compound  case  theory  remark  result
dissociation of SiI3 into SiI2 and I in the gas phase  -  B2GP-PLYP-D3(BJ)//ωB97X-D3(BJ)  not checked against measurements  bond dissociation energy at 0 K 1.63 eV
CH3CH(ads) on Ir(211)  -  RPBE//rev-vdW-DF2  the same calculation in rev-vdW-DF2 missed its lab check  formation energy (against CH4(g) and H2(g)) 1.16 eV
Ru(0001) with a quarter monolayer of atomic oxygen adsorbed at hcp hollows in a (2×2) arrangement  surface O atom (bonded to 3 Ru, and to B of the adsorbate; 0.1 Å above the adsorbate-free surface's top heavy atom) beside intact adsorbed BF3, coverage 0.99 per nm²  r2SCAN+rVV10  -  shortest bond length O-Ru 2.06 Å; longest bond length O-Ru 2.18 Å; bond length O-B (to the adsorbate) 1.54 Å
gaseous TaBr  name: tantalum monobromide  binary-encounter-Bethe (BEB) theory on Hartree-Fock orbitals with an ωB97M-V threshold  not checked against measurements; its ionization threshold is unsure; Hartree-Fock's electronic state may differ from DFT's; a ground state's spin is unsure  total electron-impact ionization cross section at 50 eV 9.52 Å²; total electron-impact ionization cross section at 70 eV 9.43 Å²; total electron-impact ionization cross section at 100 eV 8.74 Å²; total electron-impact ionization cross section at 200 eV 6.53 Å²; total electron-impact ionization cross section at 500 eV 3.68 Å²; total electron-impact ionization cross section at 1000 eV 2.20 Å²